First-principles data

Within r²SCAN+rVV10, the reaction Al-N + NH3 → Al-NH2 + H-N of one molecule with one Al-N bond in Al3O3N in non-crystalline form (product, typical Al–N bond of 1.91 Å, attacked Al: 1 O, 3 N, leaving N: 4 Al at 87°/113°/114° to the bond) (remark: a learned potential made the glass; other bonds change too; the attacked bond doesn't fully break) is found to have a Bader charge of the attacked Al of 2.44 e, a Bader charge of the leaving N of -2.14 e, a Bader charge of the molecule's N of -1.69 e and a Bader charge of the transferred H of 0.48 e.